First-principles data

B3LYP-D4/C-PCM with no outer waters gives the neutral complex [CrCl2(H2O)3] in water (square pyramidal, quintet) a bond length d(Cr-Cl) of 2.376 Å, a distance from Cr to the nearest coordinated water oxygen of 2.085 Å and a longest Cr–O(H2O) bond of 2.395 Å.